Simulation summary

the reaction CH3O* → CH3* + O* on Si-terminated NbSi2(10-12) by rev-vdW-DF2 (remark: not checked against measurements; the surface itself rearranges) → ΔE_rxn (species adsorbed separately) -1.26 eV
a shorted capacitor of wurtzite ZnO (0001) between Nb-ended NbN(111) electrodes, 8 cation planes thick, rock-salt NbN strained to fit the film, single domain, at the interface that the polarization points away from by r2SCAN+rVV10 (remark: not checked against measurements; an interface reacted) → surface density of contacts between the film's O and the electrode's Nb 11.1 per nm², minimum O(film)–Nb(electrode) interatomic distance d_min 2.10 Å, average O(film)–Nb(electrode) bond length 2.10 Å, surface density of contacts between the film's Zn and the electrode's Nb 33.3 per nm², minimum Zn(film)–Nb(electrode) interatomic distance d_min 3.33 Å, average Zn(film)–Nb(electrode) bond length 3.33 Å
solid In(C9H19N)(C3HF6O)3 (C9H19N has SMILES CC1(C)CCCC(C)(C)N1, C3HF6O has SMILES [O-]C(C(F)(F)F)C(F)(F)F), molecular solid, P21/c, 4 f.u. per primitive cell by rev-vdW-DF2 (remark: this method missed its lab check on differences between like compounds) → zero-point energy difference (gas − solid) -3.4 kJ mol⁻¹
gas-phase abstraction Ir(MeCp)(chd) + O → Ir(cyclo[C(CH2)CHCHCHCH])(chd) + OH, chd: 1,3-cyclohexadiene by r2SCAN-D4//ωB97X-D3(BJ) (remark: the same calculation in ωB97M-V missed its lab check on transition metals' reaction enthalpies) → enthalpy change from reactants to products at 298 K -72.8 kJ mol⁻¹
the gas-phase reaction Al(CH3CH(CH3)O)(CH3)2 + cyclo[NHSiH2NHSiH2] → Al(NHSiH2NHSiH2CH3)(CH3CH(CH3)O)(CH3), second reactant: a molecular model of a silazane ring of two Si; surface modeled: silicon nitride by ωB97M-V//ωB97X-D3(BJ) (remark: not checked against measurements; a structure keeps a stray imaginary mode) → enthalpy of activation at 298 K (singlet pathway, from separated reactants) -26.3 kJ mol⁻¹
a-In-Zn-O (cation ratio In:Zn = 2:1), In atom (neighbours O at 2.07, 2.11, 2.13, 2.21, 2.24 and 2.35 Å; nearest metal Zn at 3.06 Å; 2.6 Å from the defect) at interstitial H (charge +1; as a hydroxyl; nearest metals Zn at 2.3 Å, In at 2.6 Å, In at 2.6 Å, Zn at 2.6 Å and In at 2.9 Å) by LAK on r2SCAN geometries (remark: such values missed their lab check, which had only other elements; a learned potential made the glass) → ¹¹⁵In NMR quadrupolar coupling parameter C_Q 211 MHz, asymmetry parameter of the nuclear quadrupole interaction 0.61
CH₃CH(CH₃)NC(CH₃)N* → CH₃C(CH₃)NC(CH₃)N* + H* on Cu(111) by harmonic transition-state theory on RPBE//rev-vdW-DF2 → log10(kf/s⁻¹) at 200 °C 4.4, log10(kf/s⁻¹) at 300 °C 6.0, log10(kf/s⁻¹) at 400 °C 7.1, log10 kb (s⁻¹ per site, unit coverages) at 300 °C 5.7
clean NiSi(010) (Pnma setting, b the shortest axis), etch step CF4(g) → CF3 (on 1 Ni) + F (on 1 Si) (CF4 breaking its C-F bond), periodic surface cell, 1.13 nm² in area by transition-state theory on RPBE//r2SCAN+rVV10 (remark: not checked against measurements; the surface is metastable, as it has a lower form) → lg(r/s⁻¹) per free surface site at 25 °C, starting from the gas at a pressure of 1 Torr -21.5, lg(r/s⁻¹) per free surface site at 250 °C, starting from the gas at a pressure of 1 Torr -10.9, lg(r/s⁻¹) per free surface site at 600 °C, starting from the gas at a pressure of 1 Torr -5.1